compound; space group; case; method; remark; result
non-crystalline InGaZnO₄ formed by cooling at 3 kelvin per picosecond; -; "Zn atom (bonded to 4 O; 3.71 Å from the defect) at an O vacancy holding two H (charge +2; as one H on metal and a hydroxyl; the missing O was bonded to 1 In, 1 Ga and 1 Zn; nearest metals In at 2.0 Å, Ga at 2.0 Å, Zn at 2.5 Å, Zn at 2.9 Å and Ga at 2.9 Å)"; LAK on r²SCAN geometries; "such values missed their lab check; a learned potential made the glass"; ⁶⁷Zn NQCC (C_Q) -13.8 MHz
W monomer at an A step (square microfacet) on Ru(0001); -; -; RPBE; the adatom is metastable, as it's lower once it enters or rearranges the surface; total-energy difference, adatom at the base of the step minus adatom on the terrace -1.109 eV
an isolated pair of neutral Zr and Hg atoms; -; lowest electronic state found, spin-unrestricted; scalar-relativistic Hartree-Fock; unlike r2SCAN's; "twice the total spin projection (2S_z) at 0.35 Å 2; twice the total spin projection (2S_z) at 0.4 Å 6; twice the total spin projection (2S_z) at 0.45 Å 4; twice the total spin projection (2S_z) at 0.9 Å 4"
clean W(110); -; "MoCl5 adsorbed on a full inhibitor layer of aniline (bound by aniline → C6H6N* + ½ H2; 2.0 per nm²), cell footprint 1.48 nm²"; transition-state theory on rev-vdW-DF2//r²SCAN+rVV10; "not checked against measurements; with estimated vibrations"; "Arrhenius desorption activation energy of the intact molecule at 400 °C 3.25 eV; log10(k_des/s⁻¹) for molecular desorption at 250 °C -12.7; log10(k_des/s⁻¹) for molecular desorption at 400 °C -5.7; log10(k_des/s⁻¹) for molecular desorption at 550 °C -1.3"
SnNi₂Zr₂; P4/mbm, tetragonal; cell and coordinates from the r²SCAN meta-GGA; HSE06 hybrid DFT; -; "Sharvin conductance per unit area through the (001) plane 0.694 ×10¹⁵ S/m²; Sharvin conductance per unit area through the (100) plane 0.230 ×10¹⁵ S/m²; Sharvin conductance per unit area through the (110) plane 0.224 ×10¹⁵ S/m²; Sharvin conductance per unit area through the (101) plane 0.633 ×10¹⁵ S/m²; Sharvin conductance per unit area through the (111) plane 0.587 ×10¹⁵ S/m²"
the transition state of the gas-phase ligand exchange BCl3 + BH3 → BHCl2 + BH2Cl; -; singlet path, step 2 of 2; ωB97X-D3(BJ); -; "length of the B–Cl bond that is cleaved in the reaction 2.65 Å; Mayer bond order for the boron–chlorine bond that undergoes cleavage in the reaction 0.18; length of the B–H bond that is cleaved in the reaction 1.64 Å; Mayer bond order for the boron–hydrogen bond that undergoes cleavage in the reaction 0.24; B-H bond distance (bond that forms during the reaction) 1.22 Å; Mayer bond order of the new B–H bond made by the reaction 0.73"
m-HfO₂; -; As_O defect, charge 0, spin 1/2, on the O site with 3 Hf at a mean 2.08 Å, about C1 symmetry, nucleus: O with 4 Hf at 2.13 to 2.33 Å, 2.98 Å from the atom with the most spin; r²SCAN on HSE06 geometries; "this charge is never the stable one; in a test radical the isotropic part was over 25% off the all-electron value"; "isotropic part of the ¹⁷O hyperfine tensor -17.1 MHz; ¹⁷O dipolar hyperfine coupling T (A∥ = a_iso + 2T) -3.66 MHz"
alpha-quartz SiO₂; P3₂21, trigonal; Oᵢ defect, M_tot = 1 μ_B at q = -1, M_tot = 0 μ_B at q = -2, metastable state at q = -2; HSE06 + one-dimensional multiphonon theory; "the repulsion is overstated; depends on where the coupling is taken; such values missed their lab check badly, and real capture can be far faster"; "direct multiphonon electron capture cross-section at 300 K, charge state -1 6.7e-20 cm²; direct multiphonon electron capture cross-section at 150 K, charge state -1 1.5e-21 cm²; direct multiphonon electron capture cross-section at 450 K, charge state -1 4.6e-19 cm²; electron capture coefficient Cn at 300 K by direct multiphonon capture, initial charge state -1 1.1e-12 cm³/s; Eσ for electron capture near 300 K, initial charge state q = -1 0.13 eV"
initially bare TiN(100), then modified (N replaced by 3 F: 1.4 per nm²); -; recoil ejection of F from the surface, T = 0 K, cell area A = 0.71 nm², E_recoil = 6.491 eV, outward and ⊥ surface, outermost F bound to 1 surface Ti, single trajectory; r²SCAN molecular dynamics; the fragment may still share charge with the slab where its flight was stopped; "instantaneous restoring force experienced by F at time 6.87 fs 3.09 eV/Å; instantaneous restoring force experienced by F at time 14.75 fs 2.31 eV/Å; instantaneous restoring force experienced by F at time 22.35 fs 1.67 eV/Å; instantaneous restoring force experienced by F at time 32.77 fs 0.97 eV/Å; instantaneous restoring force experienced by F at time 44.36 fs 0.41 eV/Å"
monoclinic (P21/c) ZrO2 with La on 6.25% of the cation sites and W on 3.12% of the cation sites; -; stress-free, one quasi-random Zr29La2WO64 cell; DFT (PBEsol); not checked against measurements; "smallest of the three pseudocubic lattice parameters 5.163 Å; second-longest pseudocubic lattice parameter 5.240 Å; maximum pseudocubic lattice parameter 5.322 Å"
amorphous indium gallium zinc oxide with an atomic ratio of In:Ga:Zn = 5:1:6; -; "O atom (bonded to 2 In and 1 Zn; 2.86 Å from the defect) at interstitial H (charge +1; as a hydroxyl; nearest metals Zn at 2.3 Å, Zn at 2.5 Å, In at 2.5 Å, In at 2.7 Å and In at 2.9 Å)"; r2SCAN meta-GGA; "not checked against measurements; a learned potential made the glass; without the cell's charged background, about 0.2 eV higher per unit of positive charge; with the core hole its sign may differ"; "initial-state O 1s core-level shift (CLS) from the mean O binding energy in the defect-free film -0.29 eV; O 1s BE shift (initial state only, same atom, defective minus pristine) 0.27 eV"
reaction of InF₃ with N₂H₄ to form In(NH₂NH)F₂ and HF in the gas phase; -; -; CCSD(T)//ωB97X-D3(BJ); -; ΔrH(298 K) 24.6 kJ mol⁻¹
yttrium-substituted ZrO₂ in the ferroelectric o-phase (Pca21) with a cation doping level of 6.25%, a compensating vacancy concentration of 1.56% of O sites and sequential dopant filling of adjacent (001) cation layers; -; supercell of Zr₃₀Y₂O₆₃, σij = 0 for all components; r2SCAN meta-GGA; -; "a 5.279 Å; lattice parameter b 5.094 Å; c lattice parameter 5.130 Å"
Ge-I; -; Pt_Ge defect; r2SCAN meta-GGA; -; "dNN(Pt–Ge) at q = 0 2.37 Å; Pt dopant offset from the lattice site at q = 0 0.17 Å"
zinc-blende AlSb; -; Hᵢ defect, defects of charge -1 at 1 × 10²⁰ cm⁻³, no scattering by free electrons or holes; r²SCAN + T-matrix and Boltzmann transport; "this method missed its lab check on dopants that give free carriers; the defect's scattering is probably a little low"; "reduction in lattice thermal conductivity at 300 K 56 %; 1/κ_defective − 1/κ_pristine at 300 K 21 m K/kW"
the reaction Sc(Me-amd)* → Sc(CH3NC(CH3)NCH2)* + H* on Sc/Si-terminated ScSi(010) (axes c < a < b); -; Me-amd: N,N'-dimethylacetamidinate; harmonic transition-state theory on optB88-vdW//rev-vdW-DF2; "the same calculation in rev-vdW-DF2 missed its lab check on barriers; the barrier may be too low, as DFT didn't follow the whole path"; log10(k_rev/s⁻¹) at 300 °C, per site at unit coverages 4.6
reaction Ru(tmm)(CO)3* → Ru(CH2C(CH)CH2)(CO)3* + H* on Ru/Si-terminated CsCl-type RuSi(110) precovered with 2.4 tmm per nm²; -; 1.7 nm² cell, tmm: trimethylenemethane; harmonic transition-state theory on RPBE//rev-vdW-DF2; "may be too fast, as any rise to the separated fragments isn't counted; the reactant is unbound in this method, so this means little"; "log10 of the rate constant of the forward reaction in s⁻¹ at 200 °C -10.7; log10 of the rate constant of the forward reaction in s⁻¹ at 300 °C -6.7; log10 of the rate constant of the forward reaction in s⁻¹ at 400 °C -3.9"
Bi(NMe2)3 adsorbed on hydroxylated α-Al2O3(0001), with 15.3 bridging OH per nm²; -; non-dissociative adsorption, θ = 0.73 nm⁻²; HSE06-D3//r²SCAN+rVV10; not checked against measurements; ΔE_ads (negative means binding) -1.42 eV
ordered In₀.₁₂₅Al₀.₈₇₅N; Cm, monoclinic; Gd_In defect, alloy with ordered site occupancies; DD-RSH-CAM; "a charge may not be stable; 4f levels left out"; "(2+/+) defect level above the top of the valence band 0.07 eV; (2+/+) defect level below the bottom of the conduction band 5.15 eV"
bare Mo(110); -; "reaction [C5H14NSi]* + InMe3 → Me* + [C5H14NSi]InMe2* (InMe3 = trimethylindium) at a full inhibitor layer of (dimethylamino)trimethylsilane (bound by SiMe3(NMe2) → SiC5H14N* + ½ H2; 2.0 per nm²), 1.54 nm² cell, gas at 10 Pa"; transition-state theory on rev-vdW-DF2//r²SCAN+rVV10; "not checked against measurements; from a constrained structure, not a true saddle; with estimated vibrations"; log10 of the first-order rate constant for reaction of the adsorbed species, in s⁻¹, at 250 °C 4.3
Sc_Al at the Σ11 (113)[11̄0] symmetric tilt boundary in L1_2-ordered Al₃Sc; -; 1 antisite/1.11 nm²; r2SCAN meta-GGA; not checked against measurements; E_seg at the most stable segregation site, relative to a substitutional site in bulk Al₃Sc (negative if bound) -0.60 eV
gas-phase ion-pair formation e⁻ + Si(OEt) → Si⁻ + OEt⁺ (rearranged) + e⁻; -; -; PBE0-D3(BJ)//ωB97X-D3(BJ); not checked against measurements; thermodynamic threshold energy at 0 K 9.33 eV
the gas-phase dissociative ionization e⁻ + GeH2(C2H4) → GeH(C2H4) + H⁺ + 2 e⁻; -; -; PBE0-D3(BJ)//ωB97X-D3(BJ); not checked against measurements; thermodynamic threshold energy at 0 K 16.40 eV
unsupported 8-cation-layer slab model of the (110) surface of cubic fluorite CeO₂ (Fm-3m); -; surface oxygen replaced by chlorine (2 Cl per O), 1 O exchanged per side per 42 Å²; one-shot HSE06 on r²SCAN+rVV10 orbitals and geometries; "this method missed its lab check; the k-mesh can miss a band edge"; average bulk-referenced IP of the two surfaces 9.19 eV
O-covered Cu(100) at a coverage of 3.9 O atoms/nm², starting from the clean surface; -; removal of one surface atom as Cu(g), simulation cell with a 1.01 nm² cross-section parallel to the surface; r²SCAN+rVV10; "not checked against measurements; an upper bound"; removal energy of the most easily removed site found, with surface species providing any ligands 4.82 eV
an isolated pair of neutral B and Mo atoms; -; lowest electronic state found, relative to the separate atoms; scalar-relativistic LDA; not checked against measurements; "interatomic potential at 1.5 Å -2.062 eV; interatomic potential at 1.6 Å -3.016 eV"
SiCl₃OH* → SiCl₂OH* + Cl* on the Si-terminated tetragonal WSi₂(112) surface; -; -; optB88-vdW//rev-vdW-DF2; not checked against measurements; reaction energy for separately adsorbed reactants and products -1.23 eV
zinc-blende AlAs; F4̄3m, cubic; H_As defect; r²SCAN with HSE06 band edges; a charge may not be stable; "(0/-) defect level above the top of the valence band 1.72 eV; (0/-) defect level below the bottom of the conduction band 0.37 eV; (-/2-) defect level above the top of the valence band 1.95 eV; (-/2-) defect level below the bottom of the conduction band 0.14 eV"
SiO2 on Si(001) (model 3); -; Si dangling bond (backed by three Si, a centre of the Pb family) with added OH near the interface, 0.9 Å into the Si from interface 1; r2SCAN meta-GGA; "one site in one model; the site was built around H, so may be tight; a lower structure may be missing; includes a wider rearrangement of the stack; not checked against measurements"; "passivation reaction energy (negative if exothermic) exchanging atoms with O2 molecules and H2 molecules (Fermi level at mid-gap of Si) -4.80 eV; passivation reaction energy ΔEr (products minus reactants, H₂O source, 1/2 H₂ by-product, EF at mid-gap of Si) -2.31 eV"
*SiHCl₂ → *SiCl₂ + *H on C54-TiSi₂(111) (Si-terminated); -; -; r²SCAN+rVV10//rev-vdW-DF2; the same calculation in rev-vdW-DF2 missed its lab check; transition-state energy relative to the adsorbed reactant 0.29 eV
amorphous indium gallium zinc oxide with an atomic ratio of In:Ga:Zn = 2:1:2; -; "Ga atom (neighbours O at 1.85, 1.85 and 1.87 Å; nearest metal Zn at 2.89 Å; 1.87 Å from the defect) with the most spin in its sphere at an O vacancy (charge +1; the missing O was bonded to 1 In, 1 Ga and 1 Zn; nearest metals Ga at 1.9 Å, Zn at 2.1 Å, Zn at 2.6 Å, In at 3.0 Å and Ga at 3.7 Å)"; LAK on r²SCAN geometries; "a learned potential made the glass; this form is never the stable one in HSE06"; "spin-up minus spin-down s-electron count in the atomic PAW sphere 0.085 electrons; p contribution to the atom's net spin in its projector augmented-wave (PAW) sphere 0.102 electrons; d spin density integrated over the atom's PAW sphere 0.008 electrons"
Hg₂Pt; P4/mmm, tetragonal; cell and coordinates from the r²SCAN meta-GGA; HSE06 + Boltzmann transport with a constant mean free path; "not checked against measurements; the lattice has imaginary phonons at 295 K in one or more functionals"; "three-axis-averaged transverse orbital Δρ/ρ(0) at Bℓ = 100 T nm (ℓ the mean free path) 0.41 %; three-axis-averaged transverse orbital Δρ/ρ(0) at Bℓ = 1000 T nm (ℓ the mean free path) 15 %; relative resistivity change from orbital motion in a longitudinal magnetic field, averaged over three axes at Bℓ = 100 T nm 0.22 %; relative resistivity change from orbital motion in a longitudinal magnetic field, averaged over three axes at Bℓ = 1000 T nm 8.2 %"